Simulation summary

Formula, Symmetry, System, Theory, Remark, Result
LiIn5S4Se4, P-42m, "+2% uniaxial strain along [110], other dimensions held", r2SCAN meta-GGA, doubtful, directionally averaged hole effective mass (harmonic mean) 0.571 mₑ
rhombohedral NaRhBr6, R-3, -, r2SCAN meta-GGA, -, enthalpy of formation -0.73 eV/atom